formula & symmetry & case & functional & result \\
\hline
ClNSc2 & R-3m, no. 166 & - & r2SCAN meta-GGA & volume 15.0 Å³ per atom \\
(001)-oriented FeB-type zirconium monogermanide surface & - & - & r2SCAN meta-GGA & work function 3.77 eV \\
AgBaTe3Y & Cmcm, no. 63 & - & r2SCAN+rVV10 & shear modulus 21 GPa; Young's modulus 53 GPa \\
Fe2(C2O4)(HPO4)2·2H2O & P-1, no. 2 & - & the RPA on the spins' coupling (on r2SCAN+U's orbitals) & lead of parallel spins by the RPA -8 meV per magnetic atom \\
realgar (As4S4) & P21/c & (100) surface & r2SCAN+rVV10 & surface energy 0.17 J/m² \\
AlCdInS4 & I-4, no. 82 & - & r2SCAN meta-GGA & magnetic moment 0.00 μB per atom \\
ikunolite (Bi4S3) & - & - & HSE06 hybrid DFT & theoretical band gap 0.00 eV \\
Cu2MgSnTe4 & I-42m, no. 121 & - & optB86b-vdW & formation energy -0.27 eV per atom \\